Computed values

Within DFT (PBEsol), a (110) film of InGaBi2 (about 13 Å thick (on the ordered crystal's own axes), with Sb for the outermost Bi) (remark: doubtful) is found to have a density of states within about 0.2 eV of the Fermi level of 0.415 states/eV per atom.

Within HLE17, the (11$\bar{2}$0) facet of PtPd in P$\bar{6}$m2, No. 187 (4.1 Å thick layer) (remark: doubtful) is found to have a density of states within about 0.2 eV of the Fermi level of 2.222 states/eV per atom.